DFT results

We ran r²SCAN+rVV10 on H2 adsorbed on a full inhibitor layer of octylphosphonic acid (bound by OctPO3H2 + OH* → PC8H18O3* + H2O; 0.7 per nm²) on SiOCH, modeled as methylated amorphous SiO2 with 2.8 Si-CH3 and 1.4 OH per nm² (slab cell with a surface area of 1.45 nm²) (remark: one patch of a glass that a learned potential made; the slab may have a lower form) and found that its closest H···O contact, H of the molecule to O of the surface is 2.61 Å and its Bader net charge of the adsorbate is 0.00 e.